Task: estimate the LAK on r2SCAN geometries result for an O atom (bonded to 3 In at 2.09 to 2.15 Å) in amorphous oxide of In and Ga in the atomic ratio 2:1 (non-defective cell, melt-quench realization 6) (remark: such values missed their lab check; a learned potential made the glass).
Answer: oxygen-17 quadrupolar coupling C_Q 4.17 MHz

Task: estimate the LAK on r2SCAN geometries result for an O atom (bonded to 2 In and 2 Ga; 3.52 Å from the defect) at an O vacancy (charge +2; the missing O was bonded to 4 In; nearest metals In at 2.2 Å, In at 2.4 Å, In at 2.6 Å, Ga at 2.7 Å and In at 2.8 Å) in amorphous 2:3:1 indium-gallium-zinc oxide (remark: such values missed their lab check; a learned potential made the glass; the sign means little, as η is near 1).
Answer: oxygen-17 quadrupolar coupling C_Q 2.65 MHz

Q: What does LAK on r2SCAN geometries give for an O atom (bonded to 2 In and 1 Zn at 1.92 to 2.11 Å) in amorphous 3:2:1 indium-gallium-zinc oxide (non-defective cell, melt-quench realization 3) (remark: such values missed their lab check; a learned potential made the glass)?
A: The oxygen-17 quadrupolar coupling C_Q is 3.30 MHz.

Task: estimate the HSE06 on r2SCAN geometries result for an O atom (bonded to 2 Ga and 1 Zn; to 2 Ga and 2 Zn without the defect; 1.90 Å from the defect) at interstitial H (charge +1; as a hydroxyl; nearest metals Zn at 2.5 Å, Ga at 2.5 Å, Zn at 2.5 Å, Zn at 2.6 Å and Ga at 2.8 Å) in amorphous oxide of Ga and Zn in the atomic ratio 1:1 (remark: such values missed their lab check; a learned potential made the glass; includes a lasting rearrangement of the glass).
Answer: oxygen-17 quadrupolar coupling C_Q 5.32 MHz